Computed values

1. sodium aluminum chromium telluride (NaAlCr4Te8) (F-43m, No. 216): r2SCAN magnetic moment per atom 0.86 Bohr magnetons per atom
2. Cs2GeS4Zn (C2, No. 5): r2SCAN magnetic moment per atom 0.00 Bohr magnetons per atom
3. (110)-oriented CsCl-type LuPd surface (Pm-3m, No. 221): r2SCAN+rVV10 E_surf 1.43 J m⁻²
4. (211)-oriented zinc blende GeSi surface: r2SCAN (remark: may be polar) E_surf 1.41 J m⁻²
5. I2TeZr2 (P-62c, No. 190): rev-vdW-DF2 volume 28.7 Å^3/atom
6. PdPtSe2 (Pmna): r2SCAN volume 21.8 Å^3/atom
7. strontium iron titanium oxide (Sr2FeTiO6) (I4/m, No. 87): r2SCAN maximum local magnetic moment 3.03 μB, magnetization 0.00 T, magnetic energy difference ΔE = E_other − EFM (lowest-energy other order) -16 meV per magnetic atom
8. thallium tungsten oxide (Tl2WO4) (P-1, No. 2), (10-1) surface plane: r2SCAN+rVV10 E_surf 0.22 J m⁻²